Computed values

With PBEsol, we obtain for Ge<sub>5</sub>Si<sub>2</sub>C (No. 156) (uniaxial strain ∥ [11-20]: -1.5%) an a-axis lattice constant of 3.781 Å, a unit cell dimension c of 12.56 Å, a theoretical density of 4.653 g/cm³, a mean nearest-neighbor separation of 2.251 Å, a shortest C nearest-neighbour distance of 2.013 Å and a longest C–X distance (X = first-shell neighbor) of 2.271 Å.
Calculations on Ge<sub>2</sub>Bi<sub>2</sub>SeTe<sub>4</sub> (No. 8) (+1% equibiaxial strain in (001)) with PBEsol (remark: doubtful: the gap is so narrow that the bands may be inverted) yield a direction-averaged hole mass m<sub>h</sub> (harmonic mean) of 0.112 m₀.